DFT results

## monoclinic HfO<sub>2</sub>, Er<sub>Hf</sub>
HSE06 results
d<sub>NN</sub>(Er–O) at q = +1: 2.16 Å
Δr(Er) from the lattice site, q = +1: 0.18 Å
d<sub>NN</sub>(Er–O) at q = -1: 2.16 Å
Δr(Er) from the lattice site, q = -1: 0.03 Å

## hafnium zirconium oxide (HfZrO<sub>4</sub>) in Cmmm, no. 65, Er<sub>Zr</sub>
r²SCAN results
d<sub>NN</sub>(Er–O) at q = 0: 2.16 Å
Δr(Er) from the lattice site, q = 0: 0.11 Å